DFT results

[HSE06 hybrid DFT] Hf2ZrS2Se4, neutral antisite S on the Se sublattice (next to 2 Hf and 1 Zr) in a sheet, 27-atom supercell: computed largest Eg near the Fermi energy = 1.568 eV, computed E_gap (HOMO-LUMO) = 1.568 eV
[r2SCANh] Rb3CrO8 [I-42m, #121], Mn substitutional on Cr, on 1 of 4 sublattice sites: computed largest Eg near the Fermi energy = 1.821 eV, computed E_gap (HOMO-LUMO) = 1.821 eV, cell spin magnetic moment = 5 μ_B, maximum site-projected spin moment = 2.919 μ_B
[DD-r2SCANH] magnesium aluminium oxide spinel, Se substitutional on O, 12.5% Se doping: computed largest Eg near the Fermi energy = 5.429 eV, computed E_gap (HOMO-LUMO) = 5.429 eV
[optB88-vdW] Zr3GeO8 [I-42m, #121], Ag substitutional on Zr (8-fold site), on 1 of 6 sublattice sites: computed largest Eg near the Fermi energy = 3.596 eV, computed E_gap (HOMO-LUMO) = 0.000 eV
[HSE06 hybrid DFT] InPS3Se [P1, #1], Cl substitutional on S (site 2 of 3), on 1 of 18 sublattice sites: computed largest Eg near the Fermi energy = 1.474 eV, computed E_gap (HOMO-LUMO) = 1.474 eV, cell spin magnetic moment = 1 μ_B, maximum site-projected spin moment = 0.250 μ_B
[DFT (PBEsol)] Li3UO4 [I4/mmm, #139], neutral Li vacancy (site 1 of 2), 40-atom supercell: computed largest Eg near the Fermi energy = 1.986 eV, computed E_gap (HOMO-LUMO) = 0.000 eV
[SCAN+rVV10] clinopyroxene NaInGe2O6, neutral F at an interstitial site, 40-atom supercell: computed largest Eg near the Fermi energy = 1.564 eV, computed E_gap (HOMO-LUMO) = 1.564 eV
[LDA (VWN)] layered hexagonal MgMoN2, Ru substitutional on Mg, on 1 of 8 sublattice sites: computed largest Eg near the Fermi energy = 0.273 eV, computed E_gap (HOMO-LUMO) = 0.273 eV
[N12-SX] SrNi4O8 [R-3m]: computed largest Eg near the Fermi energy = 1.179 eV, computed E_gap (HOMO-LUMO) = 1.179 eV, maximum site-projected spin moment = 1.651 μ_B
[HISS] AgGaBr2I2 [P1]: computed largest Eg near the Fermi energy = 4.154 eV, computed E_gap (HOMO-LUMO) = 4.154 eV
[rev-vdW-DF2] β-GaSe [P63/mmc], Ni substituting for Ga, 1 in 16 (remark: doubtful: the moment doesn't fit the electron count, so bands are partly filled on this k-mesh): computed largest Eg near the Fermi energy = 0.374 eV, computed E_gap (HOMO-LUMO) = 0.000 eV [experimental value: undoped GaSe (hexagonal, P63/mmc): band gap 2.04 eV]
[r2SCAN meta-GGA] SrCaZn2As3 [P-1, #2]: computed largest Eg near the Fermi energy = 0.505 eV, computed E_gap (HOMO-LUMO) = 0.505 eV
[RS-DDH] Na2MgZrSe4 [P2/m], neutral Zr vacancy, 32-atom cell (remark: doubtful: a hybrid seldom loses a moment, so this one has probably kept a false state from its start): computed largest Eg near the Fermi energy = 1.547 eV, cell spin magnetic moment = 0.003 μ_B, maximum site-projected spin moment = 0.001 μ_B
[DFT (PBEsol)] BaHfP2O8 [C2/m, #12], As substitutional on P, on 1 of 6 sublattice sites: computed largest Eg near the Fermi energy = 4.796 eV, computed E_gap (HOMO-LUMO) = 4.796 eV
[HSE06 hybrid DFT] Cd4Zn2STe5 [P1]: computed largest Eg near the Fermi energy = 1.468 eV, computed E_gap (HOMO-LUMO) = 1.468 eV
[SOGGA] ordered Mg0.5Hg0.5SiAs2 [I-4, #82]: computed largest Eg near the Fermi energy = 0.769 eV, computed E_gap (HOMO-LUMO) = 0.769 eV
[HSE06 hybrid DFT] ordered InP0.5As0.5 [Cm, #8], Si substitutional on In (site 1 of 8), on 1 of 16 sublattice sites: computed largest Eg near the Fermi energy = 0.709 eV, computed E_gap (HOMO-LUMO) = 0.000 eV
[BEEF-vdW] ordered In0.25Al0.75P0.75As0.25 [P1, #1], Ge substitutional on Al (site 2 of 3), on 1 of 12 sublattice sites: computed largest Eg near the Fermi energy = 1.512 eV, computed E_gap (HOMO-LUMO) = 0.000 eV
[LAK] NiAs-type MgSe [P63/mmc], neutral Se vacancy, 36-atom cell: computed largest Eg near the Fermi energy = 1.704 eV, computed E_gap (HOMO-LUMO) = 1.704 eV [experimental value: undoped MgSe (zinc blende, F-43m): band gap 4.05 eV (300 K)]
[mBEEF] BaCu2O2 [I41/amd, #141], Pb substitutional on Cu, on 1 of 12 sublattice sites: computed largest Eg near the Fermi energy = 0.455 eV, computed E_gap (HOMO-LUMO) = 0.000 eV
[r2SCAN meta-GGA] InGa2As3 [Pmm2, #25], Si substitutional on Ga (site 2 of 3), on 1 of 8 sublattice sites: computed largest Eg near the Fermi energy = 0.201 eV, computed E_gap (HOMO-LUMO) = 0.000 eV
[DFT-LDA] ordered In0.625Al0.375P [Cm, #8]: computed largest Eg near the Fermi energy = 1.190 eV, computed E_gap (HOMO-LUMO) = 1.190 eV
[HSE06 hybrid DFT] In4Al3P7 [R3m, #160], neutral Al vacancy (site 2 of 3), 42-atom supercell (remark: doubtful: a label or description may not fit the structure that was computed): computed largest Eg near the Fermi energy = 0.711 eV, computed E_gap (HOMO-LUMO) = 0.000 eV, cell spin magnetic moment = 0.500 μ_B, maximum site-projected spin moment = 0.075 μ_B
[r2SCAN meta-GGA] ordered Ga0.25Al0.75P0.75Sb0.25 [P3m1, #156], Zn substitutional on Ga, on 1 of 4 sublattice sites (remark: doubtful: the moment doesn't fit the electron count, so bands are partly filled on this k-mesh): computed largest Eg near the Fermi energy = 0.579 eV, computed E_gap (HOMO-LUMO) = 0.000 eV